{"compound": "Sc4AuGa3 intermetallic", "space_group": "#123", "method": "DFT-r2SCAN", "lattice parameter a [Å]": 3.370, "c [Å]": 13.30}
{"compound": "Ga2AlB2P5", "space_group": "#8", "method": "DFT-r2SCAN", "lattice parameter a [Å]": 12.00, "unit-cell edge length b [Å]": 3.564, "c [Å]": 8.820, "β (conventional cell) [degrees]": 118.9}
{"compound": "SrSn2 intermetallic", "space_group": "#164", "system": "substitutional Ga on the Sn site (Ga(Sn)), 1/18 substitution", "method": "DFT-r2SCAN", "lattice parameter a [Å]": 4.563, "c [Å]": 5.430, "average of the 3 shortest interatomic distances from the doping site [Å]": 2.768, "atomic volume change ΔΩ/Ω0 [%]": -1.442}
{"compound": "ordered Mg0.25Zn0.75Cu", "space_group": "#123", "system": "substitutional Ga on the Zn site (Ga(Zn)) (site 3 of 3), 1/12 substitution", "method": "DFT-r2SCAN", "lattice parameter a [Å]": 4.146, "c [Å]": 6.072, "average of the 8 shortest interatomic distances from the doping site [Å]": 2.518, "atomic volume change ΔΩ/Ω0 [%]": 0.238}
{"compound": "iron nickel phosphide FeNi3P2", "space_group": "#15", "method": "DFT-PBEsol", "lattice parameter a [Å]": 6.898, "unit-cell edge length b [Å]": 11.07, "c [Å]": 4.832}
{"compound": "CaCu3Ir4O12", "space_group": "Im-3", "system": "Ni substituting for Cu, 1 in 6", "method": "DFT-r2SCAN", "lattice parameter a [Å]": 7.436, "average of the 4 shortest interatomic distances from the doping site [Å]": 1.856, "atomic volume change ΔΩ/Ω0 [%]": -0.382}
{"compound": "Ag2In2STe3", "space_group": "C2", "system": "Se substituting for S, 1 in 4", "method": "DFT-r2SCAN", "lattice parameter a [Å]": 13.89, "unit-cell edge length b [Å]": 6.416, "c [Å]": 6.347, "average of the 4 shortest interatomic distances from the doping site [Å]": 2.646, "atomic volume change ΔΩ/Ω0 [%]": 0.865}
{"compound": "magnesium copper manganese oxide MgCuMn3O8", "space_group": "#12", "system": "substitutional Bi on the Mn site (Bi(Mn)) (site 1 of 2), 1/6 substitution", "method": "DFT-PBEsol", "remark": "doubtful", "lattice parameter a [Å]": 10.63, "unit-cell edge length b [Å]": 5.694, "c [Å]": 6.041, "average of the 6 shortest interatomic distances from the doping site [Å]": 2.387, "atomic volume change ΔΩ/Ω0 [%]": 12.39}
{"compound": "Hf4Zr3C2N5", "space_group": "#8", "system": "substitutional B on the C site (B(C)) (next to 3 Hf and 3 Zr), 1/6 substitution", "method": "DFT-r2SCAN", "lattice parameter a [Å]": 5.633, "unit-cell edge length b [Å]": 3.253, "c [Å]": 18.66, "average of the 6 shortest interatomic distances from the doping site [Å]": 2.323, "atomic volume change ΔΩ/Ω0 [%]": 0.597}
{"compound": "hafnium germanide Hf5Ge3", "space_group": "#193", "system": "substitutional In on the Hf site (In(Hf)) (8-fold site), 1/20 substitution", "method": "DFT-r2SCAN", "lattice parameter a [Å]": 7.965, "c [Å]": 5.551, "average of the 8 shortest interatomic distances from the doping site [Å]": 2.867, "atomic volume change ΔΩ/Ω0 [%]": 0.521}
{"compound": "YZrZn intermetallic", "space_group": "#63", "system": "substitutional Sc on the Zr site (Sc(Zr)), 1/12 substitution", "method": "DFT-r2SCAN", "lattice parameter a [Å]": 3.425, "unit-cell edge length b [Å]": 15.90, "c [Å]": 5.014, "average of the 12 shortest interatomic distances from the doping site [Å]": 3.270, "atomic volume change ΔΩ/Ω0 [%]": 0.197}
{"compound": "lithium lanthanum germanide LiLaGe2", "space_group": "#62", "system": "substitutional As on the Ge site (As(Ge)) (4-fold site), 1/16 substitution", "method": "DFT-r2SCAN", "lattice parameter a [Å]": 7.887, "unit-cell edge length b [Å]": 4.012, "c [Å]": 10.91, "average of the 4 shortest interatomic distances from the doping site [Å]": 2.629, "atomic volume change ΔΩ/Ω0 [%]": -0.232}
{"compound": "Pd2Al intermetallic", "space_group": "#62", "method": "DFT-r2SCAN", "lattice parameter a [Å]": 5.418, "unit-cell edge length b [Å]": 4.083, "c [Å]": 7.791}
{"compound": "strontium rhodium cobalt silicide Sr2RhCoSi2", "space_group": "#115", "method": "DFT-r2SCAN", "lattice parameter a [Å]": 3.983, "c [Å]": 9.076}
{"compound": "ZrVN2", "space_group": "P3m1", "method": "DFT-r2SCAN", "lattice parameter a [Å]": 3.128, "c [Å]": 14.71}
{"compound": "Ga6P5Sb", "space_group": "#156", "system": "substitutional Zn on the Ga site (Zn(Ga)) (site 3 of 6), 1/18 substitution", "method": "DFT-r2SCAN", "lattice parameter a [Å]": 3.899, "c [Å]": 19.57, "average of the 4 shortest interatomic distances from the doping site [Å]": 2.375, "atomic volume change ΔΩ/Ω0 [%]": -0.475}